According to BEEF-vdW on rescaled rev-vdW-DF2 geometries, substitutional I on one Al site 1.1 Å below the Al-terminated Al₃Ti(110) surface (relaxed I position: off-site) (remark: the same calculation in rev-vdW-DF2 missed its lab check on pure metals) has an E_f(I_Al) vs. HI(g) − 0.5 H₂(g) and solid Al of 0.64 eV and an E_segr from a like site at 4.0 Å depth to this site (negative if exothermic) of -1.92 eV.

At the DFT (PBEsol) level, the band of the skeletal bend at CH bonded to two C (mixed with the skeletal bend at CH bonded to two C and Cu; skeletal bend at C bonded to two C and N; the 5th highest in wavenumber of 5 such; one mode per cell) at the reacting site after the step aniline → NHPh* + H* (aniline dissociates at a bond to H) on Cu(111) (clean) (slab model with a cell area of 0.9 nm²) (remark: such values missed their lab check in r2SCAN+rVV10; the product may have lower forms) shows a harm. freq. of 391 cm⁻¹.